Computed values

formula	case	functional	remark	In 3d5/2 binding energy shift relative to the substrate peak [eV]
hydroxylated bixbyite In2O3(111), with 3.4 bridging OH per nm²	surface In atom (bonded to 5 O; 1.5 Å below the adsorbate-free surface's top heavy atom) beside the adsorbed product of the step O-H* + GaEt3 → O-GaEt2* + C2H6, coverage 0.56 per nm²	PBEsol ΔSCF on r²SCAN+rVV10 geometries	its lab check passed, but had no case like this; the product may have lower forms	0.48